Crystal	Space group	Case	Functional	Remark	Result
SnTe₅	P2/m, #10	-	r²SCAN+rVV10	-	enthalpy of formation -0.06 eV/atom
Mn₁₅MgSr₈Sb₁₆	Cm, #8	-	r²SCAN+rVV10	-	mass density 5.19 g/cm3; E_compound − E_competing phases 3 meV atom⁻¹; cohesive energy per atom 3.53 eV/atom
rorisite (CaClF)	-	-	DFT-HSE06	-	theoretical Eg^dir 7.26 eV
MoTaC	C2/m, #12	Fᵢ	DFT-r2SCAN	-	F–host binding energy for a single guest atom 0.72 eV; relaxation volume Ω_rel of an interstitial fluorine atom 10.0 Å³; change in total magnetization of the cell upon insertion of one F atom 0.00 Bohr magnetons
Mn2CoB2	Cmmm	-	r²SCAN+rVV10	-	enthalpy of formation -0.39 eV/atom
Rh₃Ru₂FeTi₂B₂	Pbam, #55	-	DFT-r2SCAN	-	shear modulus G 126 GPa; tensile modulus 324 GPa
Ga(NO2)(NO3)4	I-4	-	HSE06+D3	-	theoretical Eg^dir 3.86 eV; theoretical Eg (with SOC) 3.82 eV; mass density 2.30 g/cm3; E_compound − E_competing phases -23 meV atom⁻¹
Tc₄CeP₂	Cmmm, #65	(0 1 0) surface	DFT-r2SCAN	on (010), next to Ce and P	ΔE‡_diss(H₂*, r²SCAN) 0.75 eV; r2SCAN H₂(g) dissociative chemisorption barrier 0.623 eV; r2SCAN dissociative adsorption energy of H₂ (adjacent fragments) 0.64 eV; energy of the H₂ dissociation transition state with the r2SCAN functional 0.62 eV
K2NiF4-type ZrBa₂O₄	-	(0 0 1) surface	the study of adsorption in HSE06+D4 (starting from r²SCAN's structures)	-	F adsorption energy (HSE06+D4) 0.742 eV
Zn₃MgO₄	I4̄2m, #121	-	r²SCAN+rVV10	-	γ_(001) for the most stable termination 2.031 J/m²
Ag2ZnSnSeS3	Cm	-	DFT-HSE06	-	theoretical electronic band gap 1.12 eV
CrAl7	Fm-3m	(331) surface	DFT-r2SCAN	-	surface formation energy 1.15 J/m²